DFT results

We ran r²SCAN on HSE06 geometries on the H-Mg pair (H_i–Mg_Si) in alpha-quartz silicon(IV) oxide in P3_221 (charge 0, spin 1/2, about C1 symmetry) and found that its integrated spin density summed over all H sites is 0.00 electrons, its integrated spin density summed over all Mg sites is -0.01 electrons, its integrated spin density summed over all O sites is 1.01 electrons and its integrated spin density summed over all Si sites is 0.00 electrons.
We ran r2SCAN on an O atom (bonded to 3 In; 3.77 Å from the defect) at interstitial H (charge +1; as a hydroxyl; nearest metals In at 2.4 Å, Zn at 2.5 Å, Zn at 2.6 Å, In at 2.6 Å and Ga at 2.7 Å) in non-crystalline InGaZnO4 (remark: not checked against measurements; a learned potential made the glass; without the cell's charged background, about 0.2 eV higher per unit of positive charge; with the core hole its sign may differ) and found that its initial-state ΔBE(O 1s) vs. the O mean in the defect-free film is -0.42 eV and its defect-induced initial-state shift in the O 1s binding energy of the same atom is 0.10 eV.
When interstitial Nb in diamond cubic Si in Fd-3m (charge +1, spin 1, about C3v symmetry, nucleus: Si with 4 Si at 2.33 to 2.46 Å and 1 Nb at 2.44 Å, 2.44 Å from the atom with the most spin) is calculated with PBEsol on HSE06 geometries (remark: sensitive to the k-mesh), the atomic spin population (Voronoi partitioning) is 0.039 electrons.
When the reaction phenol → OPh* + H* (by O-H scission) on bare (0001) face of ruthenium (1.01 nm² cell, gas at 10 Pa) is calculated with transition-state theory on r²SCAN+rVV10 (remark: this method missed its lab check on sticking probabilities), the log10 of the net turnover frequency in s⁻¹ at 150 °C, neglecting competing reactions is 4.4, the log10 of the net turnover frequency in s⁻¹ at 250 °C, neglecting competing reactions is 4.4, the log10 of the net turnover frequency in s⁻¹ at 350 °C, neglecting competing reactions is 4.3 and the log10 of the net turnover frequency in s⁻¹ at 450 °C, neglecting competing reactions is 4.3.
When the decomposition step of surface-bound cyclic CCHCH(O)CHCHCH to cyclic CCCH(O)CHCHCH plus adsorbed H on Mo(321) is calculated with harmonic transition-state theory on optB88-vdW//rev-vdW-DF2 (remark: the same calculation in rev-vdW-DF2 missed its lab check on barriers), the log10 of the forward rate constant in s⁻¹ at 200 °C is 11.7, the log10 of the forward rate constant in s⁻¹ at 300 °C is 12.1, the log10 of the forward rate constant in s⁻¹ at 400 °C is 12.3 and the base-10 logarithm of the per-site reverse rate constant in s⁻¹ at 300 °C and unit coverages is 3.3.
We ran HISS on Na incorporated on the Hf sublattice in monoclinic hafnium dioxide (net spin 1 μB at charge 0 and 0 μB at charge -1, in a metastable form at charge -1) (remark: the host also self-traps holes; such values missed their lab check) and found that its vertical photoluminescence energy for hole capture at charge -1 is 0.40 eV and its vertical absorption energy for exciting a valence band electron to the defect at charge 0 is 3.97 eV.